First-principles data

Al(CH₃)₃(ad) on a Ru(101̄5) slab preloaded with 1.8 acac ligands per nm², 1.69 nm² cell, acac: acetylacetonate; rev-vdW-DF2; shortest bond from adsorbate Al to surface Ru 2.59 Å; shortest bond from adsorbate C to surface Ru 2.17 Å; longest Al-C bond length within the adsorbate 2.37 Å
Al(N(CH3)2)Cp adsorbed on Al/Ru-terminated RuAl(110); rev-vdW-DF2 (remark: an adsorbate's ring lies on the surface, and has nearly left its metal; some starts fell apart, so it may be short-lived); shortest bond from adsorbate Al to surface Ru 2.46 Å; shortest bond from adsorbate Al to surface Al 2.59 Å; shortest bond from adsorbate N to surface Ru 2.31 Å; shortest bond from adsorbate C to surface Ru 2.23 Å; Al-N bond length within the adsorbate 1.90 Å; C-N bond length within the adsorbate 1.47 Å